Calculated properties

Formula, Symmetry, Case, Functional, Lowest ω_opt(Γ) (< 0 if imaginary) [cm^-1]
In₂Cd₂Ag₂TeSe₅, P1, at the lattice parameters of Ag₂Zn₂In₂TeSe₅, PBEsol, 13.55